Computed values

When TiWC2 in P31m is calculated with PET-OMat-S (machine-learned potential), the single-crystal elastic constant C44 is 112.9 GPa, the Voigt-Reuss-Hill Poisson ratio ν_VRH is 0.309, the longitudinal wave velocity of the polycrystalline aggregate is 6.301 km s⁻¹, the transverse elastic wave velocity in the polycrystal is 3.310 km s⁻¹ and the Debye temperature (elastic) is 491.1 K. We ran PET-MAD-S 1.6 (machine-learned potential) on ZrSn2O6 in P-31m and found that its single-crystal elastic constant C44 is 133.0 GPa, its Voigt-Reuss-Hill Poisson ratio ν_VRH is 0.284, its longitudinal wave velocity of the polycrystalline aggregate is 7.171 km s⁻¹, its transverse elastic wave velocity in the polycrystal is 3.941 km s⁻¹ and its Debye temperature (elastic) is 567.4 K. When AgNi3Co2 in P4/mmm is calculated with SevenNet-0 (machine-learned potential), the single-crystal elastic constant C44 is 64.65 GPa, the Voigt-Reuss-Hill Poisson ratio ν_VRH is 0.367, the longitudinal wave velocity of the polycrystalline aggregate is 5.317 km s⁻¹, the transverse elastic wave velocity in the polycrystal is 2.439 km s⁻¹ and the Debye temperature (elastic) is 355.7 K. When LuAuSi in P63/mmc is calculated with DFT-PBEsol, the single-crystal elastic constant C44 is 52.56 GPa, the ħω_p (directional average) is 3.963 eV, the ab-plane unscreened plasma frequency is 3.634 eV, the free-carrier plasma energy in the c direction is 4.551 eV, the orientation-averaged ρλ product is 18.69 10⁻¹⁶ Ω m² and the basal-plane ρλ is 27.62 10⁻¹⁶ Ω m². When Ga2Ir2Sc in I4/mmm is calculated with MACE-MPA-0 (machine-learned potential), the single-crystal elastic constant C44 is 28.10 GPa, the Voigt-Reuss-Hill Poisson ratio ν_VRH is 0.374, the longitudinal wave velocity of the polycrystalline aggregate is 4.195 km s⁻¹, the transverse elastic wave velocity in the polycrystal is 1.880 km s⁻¹ and the Debye temperature (elastic) is 244.3 K. We ran PET-OMAD-S (machine-learned potential) on Ga2TeSe in R-3m and found that its single-crystal elastic constant C44 is 20.44 GPa, its Voigt-Reuss-Hill Poisson ratio ν_VRH is 0.336, its longitudinal wave velocity of the polycrystalline aggregate is 3.671 km s⁻¹, its transverse elastic wave velocity in the polycrystal is 1.825 km s⁻¹ and its Debye temperature (elastic) is 216.9 K. We ran PET-MAD-S 1.6 (machine-learned potential) on Sn8SSe3Te4 in R-3m and found that its single-crystal elastic constant C44 is 35.63 GPa, its Voigt-Reuss-Hill Poisson ratio ν_VRH is 0.274, its longitudinal wave velocity of the polycrystalline aggregate is 3.478 km s⁻¹, its transverse elastic wave velocity in the polycrystal is 1.941 km s⁻¹ and its Debye temperature (elastic) is 208.1 K. We ran MACE-MPA-0 (machine-learned potential) on AlGaLi2Se4 in I-42m and found that its single-crystal elastic constant C44 is 20.64 GPa, its Voigt-Reuss-Hill Poisson ratio ν_VRH is 0.278, its longitudinal wave velocity of the polycrystalline aggregate is 4.031 km s⁻¹, its transverse elastic wave velocity in the polycrystal is 2.236 km s⁻¹ and its Debye temperature (elastic) is 258.3 K. We ran PET-OMAD-S (machine-learned potential) on MgNb2Ir3 in P4/mmm and found that its single-crystal elastic constant C44 is 104.0 GPa, its Voigt-Reuss-Hill Poisson ratio ν_VRH is 0.332, its longitudinal wave velocity of the polycrystalline aggregate is 4.620 km s⁻¹, its transverse elastic wave velocity in the polycrystal is 2.318 km s⁻¹ and its Debye temperature (elastic) is 311.3 K. When AlAgTa2 in I4/mmm is calculated with SevenNet-l3i5 (machine-learned potential), the single-crystal elastic constant C44 is 68.68 GPa and the Voigt-Reuss-Hill Poisson ratio ν_VRH is 0.395. We ran Stillinger-Weber (force field) on Zn2Hg2CdTe5 in R3m and found that its single-crystal elastic constant C44 is 14.87 GPa, its Voigt-Reuss-Hill Poisson ratio ν_VRH is 0.331, its longitudinal wave velocity of the polycrystalline aggregate is 3.247 km s⁻¹, its transverse elastic wave velocity in the polycrystal is 1.631 km s⁻¹ and its Debye temperature (elastic) is 172.5 K. When Ag2CdGeSe4 in I-4 is calculated with PET-MAD-S 1.6 (machine-learned potential), the single-crystal elastic constant C44 is 16.68 GPa, the Voigt-Reuss-Hill Poisson ratio ν_VRH is 0.381, the longitudinal wave velocity of the polycrystalline aggregate is 3.403 km s⁻¹, the transverse elastic wave velocity in the polycrystal is 1.491 km s⁻¹ and the Debye temperature (elastic) is 168.3 K. We ran MACE-MPA-0 (machine-learned potential) on Al4In2Ag3Li3Se12 in I-4 and found that its single-crystal elastic constant C44 is 22.56 GPa, its highest phonon frequency at q = 0 for the cell used in the calculation is 354.2 cm-1, its ΔE_mix vs. I-4 Ag3InAl2Se6 and I-4 Li3InAl2Se6 is 2.592 meV per atom, its Voigt-Reuss-Hill Poisson ratio ν_VRH is 0.318, its longitudinal wave velocity of the polycrystalline aggregate is 3.700 km s⁻¹ and its transverse elastic wave velocity in the polycrystal is 1.911 km s⁻¹. When Mo2VTi2 in R-3m is calculated with MACE-MPA-0 (machine-learned potential), the single-crystal elastic constant C44 is 50.87 GPa, the Voigt-Reuss-Hill Poisson ratio ν_VRH is 0.378, the longitudinal wave velocity of the polycrystalline aggregate is 5.447 km s⁻¹, the transverse elastic wave velocity in the polycrystal is 2.409 km s⁻¹ and the Debye temperature (elastic) is 324.1 K. When Pt3Ti5 in P-4m2 is calculated with EAM (force field), the single-crystal elastic constant C44 is 19.34 GPa, the Voigt-Reuss-Hill Poisson ratio ν_VRH is 0.399, the longitudinal wave velocity of the polycrystalline aggregate is 4.395 km s⁻¹, the transverse elastic wave velocity in the polycrystal is 1.803 km s⁻¹ and the Debye temperature (elastic) is 237.3 K. We ran MACE-MPA-0 (machine-learned potential) on Ti2As3S in P4mm and found that its single-crystal elastic constant C44 is 51.69 GPa, its Voigt-Reuss-Hill Poisson ratio ν_VRH is 0.285, its longitudinal wave velocity of the polycrystalline aggregate is 5.660 km s⁻¹, its transverse elastic wave velocity in the polycrystal is 3.106 km s⁻¹ and its Debye temperature (elastic) is 402.4 K.